First-principles data

* sodium hexachloroniobate, 2D form, both in-plane lattice constants changed by +1.5%: DFT (PBEsol) (remark: doubtful) thickness between the outermost atoms 9.211 Å, minimum distance from Na to its nearest neighbors 2.815 Å, first-shell Na bond distance (max.) 2.961 Å
* MgY2H8, 2D form: DFT (PBEsol) thickness between the outermost atoms 7.577 Å, unit-cell edge length a 6.009 Å, ⟨dNN⟩ (Y site, 4-fold coordination) 2.017 Å
* CaH4ZnO4, 2D form: DFT (PBE) thickness between the outermost atoms 4.124 Å, unit-cell edge length a 3.432 Å, cell length b 5.912 Å, ⟨dNN⟩ (Zn site, 6-fold coordination) 2.185 Å
* HfSSe, 2D form: DFT (PBE) thickness between the outermost atoms 3.016 Å, unit-cell edge length a 3.724 Å, ⟨dNN⟩ (Hf site, 6-fold coordination) 2.628 Å
* antimony sulfobromide, 2D form, with the lattice vectors of NiSBr: DFT-LDA (remark: doubtful) thickness between the outermost atoms 8.091 Å
* ordered AlSe0.5S0.5, 2D form: DFT (PBEsol) thickness between the outermost atoms 4.842 Å, unit-cell edge length a 3.632 Å, ⟨dNN⟩ (Al site, 4-fold coordination) 2.433 Å
* ordered TiSe0.25S1.75, 2D form, uniaxial strain of -0.75% parallel to the shortest primitive vector: DFT (PBEsol) thickness between the outermost atoms 3.058 Å
* TlI, sheet: r2SCAN+rVV10 (remark: doubtful: two programs disagree under rev-vdW-DF2) thickness between the outermost atoms 3.529 Å
* CaH4MgO4, 2D form: DFT (PBE) thickness between the outermost atoms 4.131 Å, unit-cell edge length a 3.382 Å, cell length b 5.941 Å, ⟨dNN⟩ (Mg site, 6-fold coordination) 2.156 Å
* MgAl2H8, sheet, +0.5% biaxial strain in its plane: r2SCAN meta-GGA thickness between the outermost atoms 6.697 Å, minimum distance from Al to its nearest neighbors 1.574 Å, first-shell Al bond distance (max.) 1.624 Å
* CdH2O2, 2D form: DFT (PBEsol) thickness between the outermost atoms 4.111 Å, unit-cell edge length a 3.507 Å, ⟨dNN⟩ (Cd site, 6-fold coordination) 2.297 Å
* H2MnO2, sheet, +2% biaxial strain in its plane: DFT (PBEsol) thickness between the outermost atoms 4.007 Å, minimum distance from Mn to its nearest neighbors 2.192 Å, first-shell Mn bond distance (max.) 2.192 Å
* H4MgCdO4, 2D form, both in-plane lattice constants changed by +1%: r2SCAN meta-GGA thickness between the outermost atoms 4.088 Å, minimum distance from O to its nearest neighbors 0.961 Å, first-shell O bond distance (max.) 0.962 Å
* ordered W0.5Mo0.5O3, 2D form, both in-plane lattice constants changed by +2.4%: DFT (PBEsol) thickness between the outermost atoms 6.136 Å
* SbVSe4, sheet, on the lattice of SbNbSe4: DFT (PBE) thickness between the outermost atoms 3.018 Å
* lutetium(III) chloride, 2D form: DFT (PBEsol) thickness between the outermost atoms 2.917 Å, unit-cell edge length a 6.636 Å
* GaS, sheet, +1.5% uniaxial strain in its plane, at right angles to a shortest lattice vector, other dimensions held: DFT (PBEsol) thickness between the outermost atoms 4.590 Å, first-shell Ga bond distance (max.) 2.435 Å